* C<sub>16</sub>H<sub>10</sub>N<sub>4</sub>O<sub>4</sub> in P-1, No. 2: HSE06 calculated bandgap energy 4.09 eV
* Hf-Fe-Al compound HfFeAl<sub>2</sub> in Pnma, No. 62: r2SCAN calculated bandgap energy 0.00 eV